bare Cu(110), ordered monolayer of the thiol C4H10S (R-SH → RS* + ½ H2, R = butyl), 4.46 molecules per nm², 2 per cell; rev-vdW-DF2 (remark: this kind of calculation missed its lab check; without the metal adatoms that real thiolates bind; such tilts were far too large); average cant angle of the tails, measured from the surface normal: 44 degrees
single-silanol-terminated (101) surface of α-cristobalite SiO2 with a hydroxyl density of 4.9 nm⁻², etch step (*O)3SiF + HCl(g) + NH3(g) → (*O)2SiClF + *OH + NH3(g) (HCl breaking the Si-O back bond, with NH3 as the proton's relay), 1.63 nm² cell; rev-vdW-DF2//r2SCAN+rVV10 (remark: r2SCAN+rVV10 missed its lab check on barriers; a higher saddle may lie on the way; a proton is already shared or passed in the adsorbed state; the saddle covers only a later part of the step); activation energy E_a with respect to the adsorbed reactant state: 2.05 eV
the reaction Ru(CH2CHCHCH2)(PhEt)* → Ru(PhEt)* + CH2CHCHCH2* on Ru(10-15) precovered with 5.9 NH per nm², 1.69 nm² cell, PhEt: ethylbenzene; rev-vdW-DF2 (remark: this method missed its lab check on clean surfaces' barriers; the layer rearranges into a higher form than its reference, and a lower one may exist; the search may have missed a lower arrangement of the layer); forward activation barrier from the adsorbed reactant: 0.49 eV; saddle-point energy with respect to the gaseous reactant: -2.38 eV
AlTi2C (#194), Ge_i; PBEsol on r2SCAN geometries (remark: not checked against measurements); solution energy of Ge relative to bulk Ge: 0.14 eV